Crystal; Symmetry; Case; Theory; Remark; Result
La2TiBiO6; R3; at 2 GPa; GGA-PBE; doubtful: the run may have ended in a false, metastable or unconverged electronic or spin state; maximum local spin moment 0.000 μ_B
orthorhombic ordered In0.25Al0.75; Cmmm; -; r²SCAN; -; calculated band gap E_g 0.00 eV
trigonal HfTiTaN3; P3m1; -; DFT-LDA; -; electronic DOS in a window of about ±0.4 eV centered on the Fermi energy 0.376 states/eV per atom
rhombohedral ScIn2AlO6; R3; +2% uniaxial strain along [0001]; GGA-PBEsol; -; "E_strained − E_unstrained 2.538 meV atom⁻¹; tension-positive uniaxial stress 3.982 GPa"
scheelite-type SrMoO4; I41/a; +1% uniaxial strain along [001]; HSE06@PBE; -; calculated minimum direct band gap 5.532 eV
orthorhombic TiMoCo; Ima2; -; GGA-PBEsol; -; "a-axis lattice constant 4.797 Å; length of lattice vector b 5.843 Å; lattice parameter c 5.874 Å; ρ_calc 8.180 g cm⁻³; mean distance to the closest neighbouring atom 2.470 Å"
Cu5NiSn2; Pm; -0.8% uniaxial strain along [001]; GGA-PBEsol; -; atomic volume 13.5 Å³ per atom
NdLaBr4; -; sheet, +6% biaxial strain in its plane; GGA-PBEsol; -; work function φ 3.89 eV
orthorhombic TiSi2O6; C222; -; GGA-PBEsol; -; "a-axis lattice constant 5.155 Å; length of lattice vector b 9.434 Å; lattice parameter c 5.826 Å; ρ_calc 2.344 g cm⁻³; mean distance to the closest neighbouring atom 1.643 Å"
tetragonal MoGeSi; I4mm; -; RPBE; doubtful; electronic DOS in a window of about ±0.2 eV centered on the Fermi energy 0.147 states/eV per atom
Al4P2AsSb; Pmm2; -; GGA-PBEsol; -; calculated band gap E_g 0.42 eV
tetragonal PbSi2N4; I-42d; -; GGA-PBEsol; doubtful; hole conductivity effective mass (directional harmonic mean) 2.226 mₑ